Computed values

Calculations on the (100) surface of YbCr2Si2 (I4/mmm) (5.6 Å film) with DFT-r2SCAN (remark: doubtful) yield a γ_surf of 1.40 J/m^2. With DFT-r2SCAN, we obtain for the (1 1 0) facet of Ni₂AgCuIn₈ intermetallic (P422, no. 89) (13.9 Å film) a γ_surf of 0.62 J/m^2. With DFT-HSE06, we obtain for the (0 0 1) facet of titanium tin sulfide TiSnS₄ (P2₁/c, no. 14) (9.1 Å film) (remark: doubtful: it includes the strain energy of another functional's geometry) a γ_surf of -0.39 J/m^2. With r²SCAN-L, we obtain for the (0 0 1) facet of TaW₆ intermetallic (I4/mmm, no. 139) (11.1 Å film) (remark: doubtful: it includes the strain energy of another functional's geometry) a γ_surf of 4.36 J/m^2. With MACE-MPA-0 (machine-learned potential), we obtain for Ca₄PBr₅ (0 1 0) (C2/m, no. 12) (4.2 Å film) a γ_surf of 0.34 J/m^2. Calculations on the (101) surface of Cu2Al5 (I4/mmm) (8.3 Å film) with DFT-PBEsol yield a γ_surf of 1.30 J/m^2. With DFT-HSE06, we obtain for the (1 1 0) facet of LaZn₄ intermetallic (Cmcm, no. 63) (21.3 Å film) (remark: doubtful: it includes the strain energy of another functional's geometry) a γ_surf of 1.01 J/m^2. With WC, we obtain for the (1 0 0) facet of YAu₃Ga₂ intermetallic (C2/m, no. 12) (22.9 Å film) (remark: doubtful: it includes the strain energy of another functional's geometry) a γ_surf of 1.32 J/m^2. With DFT (LDA), we obtain for the (0 1 0) facet of titanium manganese antimonide TiMnSb (Pnma, no. 62) (3.8 Å film) (remark: doubtful: it includes the strain energy of another functional's geometry) a γ_surf of 1.55 J/m^2. With DFT-r2SCAN, we obtain for the (001) surface of CaAg4P2 (P42/mnm) (10.2 Å film) a γ_surf of 0.81 J/m^2. With OFR2, we obtain for the (1 0 1) facet of strontium ruthenium germanide SrRu₂Ge₂ (I4/mmm, no. 139) (11.9 Å film) (remark: doubtful: it includes the strain energy of another functional's geometry) a γ_surf of 1.66 J/m^2. With MACE-MPA-0 (machine-learned potential), we obtain for the (1 0 0) facet of Ta₃W₂Mo intermetallic (P2/m, no. 10) (11.2 Å film) a γ_surf of 3.48 J/m^2.